Computed values

WV2O6 (P42/mnm), +1.5% uniaxial strain along [100], other dimensions held | r2SCAN | average distance from each atom to its closest neighbor 1.944 Å | minimum first-shell distance around O 1.930 Å | longest O–neighbour distance in the first coordination sphere 2.023 Å
Ge3 Hf1 Nb2 Si3 (C2, no. 5) | r2SCAN | E_f -0.42 eV/atom